## gaseous Y(OMe)3, name: trimethoxoyttrium
binary-encounter-Bethe (BEB) theory on G0W0 levels//ωB97X-D3(BJ) results
remark: not checked against measurements
maximum total ionisation cross section by electron impact: 20.0 Å²
E(σ_max) for electron-impact ionization: 80 eV

## InAs, Pb-on-In substitution, charge +1, no free-carrier scattering, 1e20 defects/cm³
r²SCAN + T-matrix and Boltzmann transport results
remark: this method missed its lab check on dopants that give free carriers; the defect's scattering is probably a little low; the host's gap nearly or wholly closes in this functional
phonon thermal conductivity degradation (T = 300 K): 31 %
increase in inverse thermal conductivity at 300 K: 18 m K/kW

## B on Si's site with added H near the interface of pseudomorphic Si0.75Ge0.25 on Si(001), 7.6 Å into the Si0.75Ge0.25 from interface 1
r2SCAN results
remark: one site in one model; shallow levels aren't counted
thermodynamically stable charge state for all Fermi levels in the Si0.75Ge0.25 gap: 0.00 e

## bare AlN(10-10) surface, C atom (in C2H5; bonded to 2 H and C, and to Al of the surface) of the adsorbed product of the step ZnEt2 → ZnEt* + Et*, coverage 1.08 per nm²
r²SCAN on r²SCAN+rVV10 geometries results
remark: the product may have lower forms
Bader charge on C in the ground state: -0.63 e
q_Bader(C) with the core hole (hole charge included): -1.29 e
change in adsorbate Bader electron population from the ground state to the core-hole state (overestimates electron transfer): 0.20

## Si on Hf's site in a stack of monoclinic HfO2(001) between TiN(111) electrodes, 2.4 Å from the electrode's outer plane at interface 1, at a site bonded to 6 O, 6.3×10¹³ per cm²
r2SCAN results
remark: one site in one model; the defect moves or rebonds away from this site; another form of the defect shifts it differently; only its sign was checked against measurements
ΔΦ_e, positive for increasing effective work function: 0.22 eV

## β-Ga2O3 (C2/m), vacancy-Li pair (V_O–Li_Ga), on the Ga site with 4 O neighbours at a mean 1.84 Å and the O site with 3 Ga neighbours at a mean 1.91 Å, net spin 2 μB at charge +2 and 1 μB at charge +1
DD-r²SCAN results
remark: such barriers missed their lab check, and real ones can be far lower
Marcus activation energy for electron capture by the defect in charge state +2: 1.36 eV

## dissociation of adsorbed Co(CH2CHCH2)(CO)3 into adsorbed Co(CH2CHCH)(CO)3 and H on the I-covered, Si-terminated CoSi2(111) surface (6.1 I nm⁻²), 1.49 nm² cell
rev-vdW-DF2 results
remark: this method missed its lab check on clean surfaces' barriers; the barrier may be far too high, as the path may not begin at the reactant's lowest pose; the layer rearranges into a higher form than its reference, and a lower one may exist; the search may have missed a lower arrangement of the layer; it binds differently on the clean surface
transition-state energy relative to that on the clean surface, both referenced to the gas phase: 1.65 eV

## dangling bond on an In atom bonded to two P and one O, close to the interface of In-terminated InP(001) with Al2O3, 0.4 Å into the InP from interface 2, the lower cation-terminated (001) face of InP against Al2O3, total charge 0, reaction: In-H + H′2 → In-H′ + HH′
RPBE + transition-state theory with a kT/h prefactor results
remark: one path at one site in one model; not checked against measurements
log10 of the forward rate constant (s⁻¹) from the ZPE-corrected barrier at 125 °C: 5.0
log10 of the forward rate constant (s⁻¹) from the ZPE-corrected barrier at 400 °C: 8.5

## alpha-Al2O3 (R-3c), Si-C pair (Si_Al–C_Al), in its lowest form at each charge
DD-r²SCAN results
remark: the supercell may bias an open shell's anisotropy; not checked against measurements
minimum principal component of the elastic dipole tensor, charge state +1, Fermi level at the valence band maximum (positive for expansion): -16.4 eV
intermediate principal component of the defect elastic dipole in charge state +1, Fermi energy at the valence-band maximum, positive for a defect that expands the host: -16.4 eV
largest elastic dipole eigenvalue at charge +1, Fermi energy at the valence-band maximum (positive if the lattice expands): 8.8 eV

## diamond cubic Si (Fd-3m), Ga on Si's site next to Sn on Si's site, in its lowest form at each charge
DD-r²SCAN results
remark: the pair may not be bound
relaxation volume (charge state -1, electron reservoir at the VBM): 14.0 Å³
relaxation volume for q = -1, E_F at the CBM: 16.8 Å³
change in formation energy per unit tensile biaxial strain in the (001) plane for charge state -1 with the Fermi level at the valence band maximum: -110 meV/%
lowest slope of formation energy vs. tensile strain among defect orientations, uniaxial stress along [110], charge -1, Fermi level at the valence band maximum: -53 meV/%
max ∂E_form/∂ε for [110] uniaxial stress, tension positive, maximum taken over orientations, charge state q = -1, ε_F = VBM: -50 meV/%

## monoclinic InGaZnO4 (P2/m), vacancy-Zn pair (V_Ga–Zn_Ga), with its cations ordered, net spin 2 μB at charge 0 and 1 μB at charge -1
DD-r²SCAN results
total mass-weighted distortion ΔQ (0/-1): 5.31 amu^½ Å
ΔR_max between charge states 0 and -1: 0.92 Å

## gaseous PCl3, name: phosphorus trichloride
binary-encounter-Bethe (BEB) theory on G0W0 levels//ωB97X-D3(BJ) results
remark: not checked against measurements
total electron-impact ionization cross section at 100 eV: 12.7 Å²
total electron-impact ionization cross section at 200 eV: 9.71 Å²
total electron-impact ionization cross section at 500 eV: 5.50 Å²
total electron-impact ionization cross section at 1000 eV: 3.28 Å²

## scission of surface-bound CHC into surface-bound CH and a carbon adatom on Rh(100)
harmonic transition-state theory on optB88-vdW//rev-vdW-DF2 results
remark: the same calculation in rev-vdW-DF2 missed its lab check on barriers
200 °C forward rate constant, log10(k/s⁻¹): 0.3
300 °C forward rate constant, log10(k/s⁻¹): 2.5
400 °C forward rate constant, log10(k/s⁻¹): 4.0
log10 of the backward rate constant in site⁻¹ s⁻¹ at 300 °C and unit coverages: -4.1

## amorphous Ta2O5 with a surface OH density of 4.7 nm⁻², etch step *Ta + *OH + HBr(g) → *Ta-Br + H2O(g) (HBr turning OH into H2O), at a site with one Ta that starts bonded to O at 1.86, O at 1.90, O at 1.93, O at 1.97, O at 2.16 and O at 2.17 Å, 1.27 nm² cell
r²SCAN+rVV10 results
remark: one patch of a glass that a learned potential made; the surface is metastable, as it has a lower form
highest occupied level of the slab relative to the vacuum level before reaction: -6.64 eV
vacuum-aligned LUMO level of the starting slab: -2.91 eV
position of the slab's highest occupied electronic level after the step and loss of any gaseous product (vacuum level set to zero): -7.23 eV
lowest unoccupied orbital energy ε_LUMO of the slab relative to E_vac (post-step, any volatile product removed): -3.53 eV

## orthorhombic RhSi (Pnma), Cu-on-Rh substitution, rich limits set by the pure elements or spontaneous vacancies, ignoring other compounds
RPBE on r²SCAN geometries results
remark: not checked against measurements
defect formation energy of dissolved Cu, Rh-rich chemical potentials, bulk Cu reference: 1.55 eV
defect formation energy of dissolved Cu, Si-rich chemical potentials, bulk Cu reference: -0.03 eV

## CoSi (P213), free-standing 1.75 nm thick (100) film, 32 atomic layers, both faces Co/Si-terminated and cut 0.87 Å above the next Co/Si layer, with 5.2 F atoms/nm² adsorbed in an ordered layer on the top face, 300 K, current along the more conductive in-plane <100> axis, by projection on atomic spheres
r2SCAN results
remark: magnetic here, unlike the bulk, perhaps spuriously; functionals differ widely on its moments
ballistic conductance projected onto the F adsorbate, normalized to the total: 0.2 %
layer-resolved ballistic conductance fraction (layer 1 from the top, Co plane): 10.6 %
layer-resolved ballistic conductance fraction (layer 2 from the top, Si plane): 0.3 %
layer-resolved ballistic conductance fraction (layer 3 from the top, Si plane): 1.6 %
layer-resolved ballistic conductance fraction (layer 4 from the top, Co plane): 7.7 %
layer-resolved ballistic conductance fraction (layer 5 from the top, Co plane): 6.0 %